First-principles data

| Crystal | Space group | System | Method | Remark | Result | experiment |
|---|---|---|---|---|---|---|
| Ga2Al2N3P | Cmm2, No. 35 | +1% (001) biaxial strain | DFT (r2SCAN) | - | lowest ω_opt(Γ) (< 0 if imaginary) 159.5 cm-1 | - |
| CuAu-ordered CuAlSe2 | P-4m2, No. 115 | +1.6% [110] uniaxial strain | r2SCAN+D3(BJ) | - | calculated VBM–CBM gap 1.53 eV | unstrained CuAlSe2 (phase not stated): band gap 2.72 eV (78 K, direct, A transition, absorption) |
| In5P2As2Sb | Cm, No. 8 | +1.6% [100] uniaxial strain | DFT (r2SCAN) | - | average volume per atom 28.8 Å³ per atom | - |
| ordered Cd0.2Zn0.8Te | R3m, No. 160 | - | PET-OMAD-S (machine-learned potential) | without LO-TO splitting | maximum zone-center phonon frequency (no LO-TO splitting) 198 cm-1 | - |
| B2NP | I-42d, No. 122 | at 6 GPa | AM05 | - | average volume per atom 8.4 Å³ per atom | - |
| Ta2VC3 | P4/mmm, No. 123 | - | DFT (r2SCAN) | - | cell parameter a 3.100 angstrom; unit-cell edge length c 13.14 angstrom; density 11.81 g/cm³; average nearest-neighbour interatomic distance 2.146 angstrom | - |
| In4Sn4BiSb3 | P-43m, No. 215 | - | PET-OMAD-S (machine-learned potential) | - | formation energy from the elements 0.15 eV atom⁻¹ | - |
| ordered InAs0.25P0.75 | Pm-3m, No. 221 | +1% [110] uniaxial strain | OFR2 | - | electronic density of states near the Fermi level (within about 0.2 eV) 0.584 states/eV per atom; total energy per atom referenced to zero strain 0.399 meV atom⁻¹; uniaxial stress σ (positive in tension) 0.830 GPa | - |
| GeS2 | I-42d, No. 122 | -1.2% [110] uniaxial strain | hybrid DFT (HSE06) | - | calculated lowest direct band-gap energy E_dir 3.978 eV; total energy per atom referenced to zero strain 0.238 meV atom⁻¹; uniaxial stress σ (positive in tension) -0.254 GPa | - |
| Ca2AlGaNb2O10 | C2, No. 5 | - | DFT (r2SCAN) | - | average Nb-site bond length (6 nearest neighbors) 1.980 angstrom | - |
| PdAuZn | I4mm | - | DFT-PBEsol | - | average volume per atom 14.9 Å³ per atom | - |
| Ruddlesden-Popper Ba2ZrO4 | - | under +4.5% shear between [110] and [001] | PET-OMAD-S (machine-learned potential) | - | total energy per atom referenced to zero strain 4.722 meV atom⁻¹; τ_shear 2.028 GPa | - |
| NaTlS2 | P-6m2, No. 187 | - | hybrid DFT (HSE06) | - | calculated VBM–CBM gap 1.80 eV | - |
| CaF2-type FeSi2 | - | -0.5% (111) biaxial strain | DFT (LDA) | without LO-TO splitting | maximum zone-center phonon frequency (no LO-TO splitting) 334 cm-1 | - |
| CCl2F2 | Fdd2, No. 43 | at 6 GPa | rVV10 | without LO-TO splitting | maximum zone-center phonon frequency (no LO-TO splitting) 1028 cm-1 | - |
| CaCoMnGe2 | I-4m2, No. 119 | +1% (001) biaxial strain | DFT (r2SCAN) | - | lowest ω_opt(Γ) (< 0 if imaginary) -308.8 cm-1 | - |
| defect chalcopyrite CdGa2Te4 | - | in the MgGa2Te4 lattice | DFT (r2SCAN) | - | calculated lowest direct band-gap energy E_dir 1.618 eV | - |
| CaNbSbO6 | Cm | - | DFT-PBEsol | - | K_0 92 GPa | - |
| LaRh2Li4 | I4/mmm | - | MACE-MPA-0 (machine-learned potential) | doubtful: the cell is unstable against strain in DFT | c11 60.26 GPa; c12 68.24 GPa; c13 46.21 GPa; c33 118.6 GPa; c44 6.01 GPa | - |
| La3Sn | Pm-3m, No. 221 | - | LDA (VWN) | - | electronic density of states near the Fermi level (within about 0.4 eV) 1.179 states/eV per atom | - |
| BaSbAs | Amm2, No. 38 | at 4.5 GPa | r2SCAN+SOC | - | average volume per atom 29.6 Å³ per atom | - |
| VPt | P2_1/m, No. 11 | in the VNi lattice | DFT-PBEsol | without LO-TO splitting | maximum zone-center phonon frequency (no LO-TO splitting) 380 cm-1 | - |
| YPt3Ge | P4mm, No. 99 | - | DFT (r2SCAN) | - | formation energy from the elements -0.99 eV atom⁻¹ | - |
| H2Hg2O3 | P-3m1, No. 164 | - | HSE06+D3(BJ) | - | c11 94.41 GPa; c12 68.92 GPa; c13 32.92 GPa; c33 76.32 GPa; c44 0.20 GPa | - |